Simulation summary

DFT-PBEsol gives Pd$_3$Hg$_4$ (Immm, no. 71) a calculated bandgap of 0.00 eV. DFT-HSE06 gives the (111) L12 VPd$_3$ surface (4.4 Å film) a vacuum work function of 4.76 eV.